DFT results

Calculations on a neutral Te vacancy in SrAg2Te2 in P-3m1 (45-atom cell) with r2SCAN yield a calculated widest band gap in the vicinity of the Fermi level of 1.486 eV and a calculated HOMO-LUMO gap of 1.486 eV.
With MACE-MPA-0 (machine-learned potential), we obtain for Co5Al3Ga3 intermetallic in Imm2 a polycrystalline shear modulus in the Voigt-Reuss-Hill approximation of 87.60 GPa, an isotropic Young's modulus in the Voigt–Reuss–Hill (VRH) scheme of 222.5 GPa, a highest Γ-point phonon frequency of the simulation cell of 327.4 cm-1, an alloy formation enthalpy from the Immm parent compounds Co5Ga6 and Co5Al6 of -0.957 meV per atom, a Poisson's ratio (Hill) of 0.270 and a vL (polycrystal) of 6.284 km/s.
Calculations on the (110) face of RhPdZnAl intermetallic in P4mm (6.4 Å thick) with PET-MAD-S 1.6 (machine-learned potential) yield a specific surface energy of 1.7 J/m^2.
Calculations on Sr2PrSbO6 in P2_1/c with HSE06 yield a calculated HOMO-LUMO gap of 4.171 eV and a largest atomic spin magnetic moment of 1.895 μ_B.
With HSE06, we obtain for ordered Mg0.4Cd0.6Te (100) in C2 (10.2 Å thick) an ionisation energy of 5.7 eV.
With HSE06, we obtain for In3Al2PSb4 (010) in Cm (6.6 Å thick) a calculated band gap Eg of 0.8 eV.
Calculations on PbBi2S4 (lead bismuth sulfide) in R-3m with rVV10 yield a C13 of 26.24 GPa, a C33 of 48.27 GPa, a C44 of 25.09 GPa and a Poisson's ratio (Hill) of 0.258.
Calculations on a neutral Sb interstitial in Al6As5Sb in R3 (48-atom cell) with MVS yield a net spin magnetization integrated over the cell of 1 μ_B and a largest atomic spin magnetic moment of 0.214 μ_B.
Calculations on a (100) surface slab of V5GaAl2 intermetallic (~9 Å thick ({110} of the parent tetragonal lattice)) with r2SCAN yield a near-Fermi-level density of states (DOS, window half-width ≈ 0.2 eV) of 0.797 states/eV per atom.
Calculations on the (010) face of Ca5LaN4 (calcium lanthanum nitride) in C2/m (7.2 Å thick) with r2SCAN+SOC (remark: doubtful: it includes the strain energy of another functional's geometry) yield a specific surface energy of 0.9 J/m^2.
Calculations on a neutral Mo antisite on the W site (site 2 of 3) in TaW5Mo6 intermetallic in Immm (24 atoms/cell) with OFR2 yield a near-Fermi-level density of states (DOS, window half-width ≈ 0.4 eV) of 0.492 states/eV per atom.
Calculations on the neutral O vacancy (site 3 of 3) in Ba2LaRuO6 (barium lanthanum ruthenium oxide) in P-1 (vs. pure elements, 30 atoms/cell) with MACE-MPA-0 (machine-learned potential) (remark: not the ground state) yield an E_form of 3.6 eV.
Calculations on K2InGaS4 (potassium indium gallium sulfide) in Pc with PBEsol yield a formation energy of -1.0 eV/atom.
With PBEsol, we obtain for the neutral Fe vacancy (site 2 of 4) in Fe7Ni intermetallic in R-3m (32 atoms/cell) a near-Fermi-level density of states (DOS, window half-width ≈ 0.4 eV) of 1.039 states/eV per atom, a degree of spin polarisation around EF of -12.10 %, a net spin magnetization integrated over the cell of 68.05 μ_B and a largest atomic spin magnetic moment of 2.712 μ_B.
With HSE06, we obtain for NaN3 (sodium azide) in R-3m a calculated widest band gap in the vicinity of the Fermi level of 5.349 eV and a calculated HOMO-LUMO gap of 5.349 eV.
Calculations on Y5Pd4In intermetallic in P4/mmm with r2SCAN yield a formation energy of -0.9 eV/atom.
With HSE06, we obtain for the (100) face of UCuAs2 (uranium copper arsenide) in P4/nmm (3.9 Å thick) (remark: doubtful: it includes the strain energy of another functional's geometry) a specific surface energy of 1.1 J/m^2.
With HSE06, we obtain for neutral interstitial La in SrLaAg2Ge2 (strontium lanthanum silver germanide) in P-3m1 (vs. pure elements, 24 atoms/cell) (remark: doubtful: it includes the strain energy of another functional's geometry) an E_form of 0.9 eV.
With HISS, we obtain for a Zr atom occupying a Ti lattice site in TiTaN (titanium tantalum nitride) in P3m1 (x_Zr = 25%) a near-Fermi-level density of states (DOS, window half-width ≈ 0.4 eV) of 0.228 states/eV per atom.
Calculations on Mg2Cd2S3Te (11-20) in R3m (8.4 Å thick) with HSE06 yield a calculated minimum vertical band gap of 2.611 eV.
Calculations on Ge substituting for As (site 1 of 3) in In2Ga3As3Sb2 in Cm (1 in 9) with PBEsol (remark: doubtful) yield a substitution energy of 0.7 eV.
With HISS+SOC, we obtain for the (100) face of Tl2HgSnTe4 (thallium mercury tin telluride) in I-42m (4.2 Å thick) a calculated minimum vertical band gap of 1.063 eV.
With HSE06, we obtain for B11 TiAg in P4/nmm a calculated band gap Eg of 0.0 eV.
With HSE06, we obtain for Y5ScSb6 (yttrium scandium antimonide) in C2/m a near-Fermi-level density of states (DOS, window half-width ≈ 0.4 eV) of 0.095 states/eV per atom.